Calculated properties

[LAK] W3S4Se2 in Cm, sheet, 2 layers (remark: doubtful): valence band maximum below the vacuum level = 4.69 eV
[r²SCAN] tetragonal BaO2 in I4/mmm, (001) surface, 6.9 Å film: valence band maximum below the vacuum level = 4.57 eV
[r²SCAN] silicon(IV) sulfide, (110) surface slab, thickness ~10 Å, Te replacing the outermost S atoms: valence band maximum below the vacuum level = 6.04 eV
[r²SCAN] MgCd2S3(010) surface in Imm2, 18.4 Å thick: valence band maximum below the vacuum level = 6.53 eV
[PBE0@PBE] Sn2SSe3 in P21/m, sheet, 1 layer (remark: doubtful): valence band maximum below the vacuum level = 7.03 eV
[GGA-PBE] CsRbAu2Se2 in Amm2, (010) surface, 3.6 Å film: valence band maximum below the vacuum level = 3.82 eV
[r²SCAN] c-sodium tetrathioantimonate(001) surface, 14.2 Å thick: valence band maximum below the vacuum level = 6.48 eV
[HSE06@PBE] CuPt-type In0.5Ga0.5P(11-20) surface, 8.1 Å thick: valence band maximum below the vacuum level = 5.70 eV